We ran r²SCAN+rVV10 on a Br atom (bonded to Br, and to N of the surface; accepting an H bond from N) of intact adsorbed Br2 on (0001) surface of β-Si3N4 with NH2 and NH coverages of 6.0 and 6.0 nm⁻² (adsorbed at a surface density of 0.67 × 10¹⁴ per cm²) and found that its bond length Br-Br is 2.48 Å, its bond length Br-N (to the surface) is 2.31 Å, its hydrogen-bond length from H to its acceptor (accepted from N) is 2.52 Å and its height above the adsorbate-free surface's top heavy atom is 1.3 Å.